{"formula": "adlayer of TaCp on Al-terminated Al3Ta(110)", "case": "periodic surface cell of 1.4 square nanometres", "xc": "RPBE//rev-vdW-DF2", "remark": "not checked against measurements; a forced packing, past saturation", "mean reaction energy per adsorbate for forming the adlayer from Ta(s), CH4(g) and H2(g), at 5.0 nm⁻² [eV]": 7.66}
{"formula": "decomposition of chemisorbed or physisorbed CH3NHCHCH2 to surface-bound CH3NHCCH2 and H on Co/Si-terminated CoSi(100)", "xc": "optB88-vdW//rev-vdW-DF2", "remark": "not checked against measurements", "ΔEr (each adsorbed species calculated separately) [eV]": 0.46}
{"formula": "the aqueous cleavage of the Ti-N bond of Ti(OH)3-NHTi(OH)3 (a cluster model of the oxidised surface of a nitride of Ti) by H3PO4", "case": "3 further explicit waters, etchant at 1 mol/L, a path on which the metal first binds the new group", "xc": "ωB97M-V/SMD//B3LYP-D4", "remark": "this method missed its lab check; the metal has fewer neighbors than in many solids, so may react far more easily than its film; the metal may hold too few waters; ωB97M-V's barriers on metals are below measured ones; forms with a further bridge, which can be much lower, were left out", "ΔE‡_elec(gas) contribution to ΔG‡ (25 °C) [kJ/mol]": 18.2, "continuum solvation term of the activation Gibbs energy ΔG‡ at 25 °C [kJ/mol]": 44.8, "ZPE contribution to ΔG‡ at 25 °C [kJ/mol]": -17.3, "thermal enthalpy contribution to ΔG‡ at 25 °C [kJ/mol]": 1.9, "entropic component of the activation free energy (−TΔS, 25 °C) [kJ/mol]": -5.8}
{"formula": "non-crystalline In–Ga–Zn oxide with [In]:[Ga]:[Zn] = 1:3:2", "case": "O atom (neighbours Ga at 1.81 Å (which has 4 O), Ga at 1.82 Å (3 O), In at 2.20 Å (6 O); 2.49 Å from the defect) at an O vacancy (charge +1; the missing O was bonded to 1 In and 2 Ga; nearest metals Ga at 1.8 Å, Ga at 1.9 Å, In at 2.7 Å, Zn at 3.4 Å and In at 3.5 Å)", "xc": "HSE06 on r2SCAN geometries", "remark": "not checked against measurements; a learned potential made the glass; this form is never the stable one in HSE06", "A_iso(¹⁷O) [MHz]": -39.7, "smallest-magnitude ¹⁷O A-tensor principal component [MHz]": -29.2, "¹⁷O hyperfine principal value (intermediate in magnitude) [MHz]": -29.4, "largest-magnitude principal value of the ¹⁷O hyperfine tensor [MHz]": -60.5}